Calculated properties

| Crystal | Symmetry | Functional | WGP extinction ratio at 365 nm [dB] | Optical transmission through the wire-grid polarizer (WGP) at 365 nm [%] |
|---|---|---|---|---|
| hexagonal SnZnLa | P6₃/mmc | Meep, on r2SCAN | 28.2 | 66 |